Q: What does r²SCAN+rVV10//rev-vdW-DF2 give for the reaction CHCCH* → CHC* + CH* on Si-terminated TaSi2(10-12) (remark: not checked against measurements; the surface itself rearranges)?
A: The reaction energy relative to isolated adsorbed species, without coadsorbate interactions is -0.33 eV.